Computed values

[GGA-PBEsol] orthorhombic lithium metazirconate in Cmmm, orthorhombic: formation enthalpy = -2.82 eV per atom [expt.: Li2ZrO3 (C2/c): formation enthalpy = -1760.2 kJ/mol (298.15 K)]